{"formula": "monoclinic Cd4Hg2S3Se2Te", "sg": "Cm", "case": "-3.6% biaxial strain in the (001) plane", "xc": "Stillinger-Weber (force field)", "strain energy E_s [meV per atom]": 25.72, "average in-plane stress (tensile positive) [GPa]": -4.417}
{"formula": "Hf2Ta2CN3", "sg": "Cmmm", "xc": "DFT (r2SCAN)", "formation enthalpy [eV/atom]": -1.33}
{"formula": "Ti3GeN2", "sg": "P63/mmc", "xc": "DFT (PBEsol)", "bulk modulus K [GPa]": 211}
{"formula": "tetragonal BaSSe2", "sg": "P-421m", "xc": "DFT (PBEsol)", "hole effective mass (harmonic mean over directions) [m_0]": 0.744, "G_VRH [GPa]": 20.88, "VRH Young's modulus [GPa]": 52.48, "elastic stiffness c11 [GPa]": 53.75, "elastic stiffness c12 [GPa]": 34.15}